crystal	case	theory	remark	Em (10 Å, from lowest-energy site) [eV]
La atom dissolved interstitially in amorphous HfSiO4	charge +3, mean over cells	r2SCAN+rVV10 on r2SCAN geometries	not checked against measurements; a learned potential made the glass; a lower path may be missing; the glass settles at the lowest site, which raises the barrier	3.28
an extra La atom in amorphous SiO2 of ordinary density, built by bond switching	charge +1, mean over cells	HSE06 on r2SCAN geometries	not checked against measurements; the glass is a bond-switching model; a lower path may be missing	2.58
borosilicate glass with four B for every 15 Si, containing one interstitial La atom	charge +1, mean over cells	r2SCAN+rVV10 on r2SCAN geometries	not checked against measurements; the glass is a bond-switching model; a lower path may be missing; an electronic state is unsure	2.34
interstitial Ta in organosilicate glass (SiCOH) with a CH3/Si ratio of 2/3	charge 0, mean over cells	r2SCAN+rVV10 on r2SCAN geometries	not checked against measurements; the glass is a bond-switching model; a saddle is unconfirmed; a lower path may be missing; an electronic state is unsure; charge or spin leaves the guest in some cells	5.57
Ir atom dissolved interstitially in amorphous Al2SiO5	charge +1, mean over cells	DD-PBE0 on r2SCAN geometries	not checked against measurements; a learned potential made the glass; a saddle is unconfirmed	2.62
additional molybdenum atom in an a-C:H matrix with 36 atomic percent hydrogen	charge 0, mean over cells	r2SCAN+rVV10 on r2SCAN geometries	not checked against measurements; the glass is a bond-switching model; an electronic state is unsure; may be too low, as a lower state was found	3.82
an extra Ti atom in amorphous LaAlO3	charge +1, mean over cells	DD-PBE0 on r2SCAN geometries	not checked against measurements; a learned potential made the glass; charge or spin leaves the guest in some cells; an electronic state is unsure	2.98
extra Ni atom in phosphosilicate glass with one P to eight Si	charge 0, mean over cells	HSE06 on r2SCAN geometries	not checked against measurements; the glass is a bond-switching model; an electronic state is unsure	2.09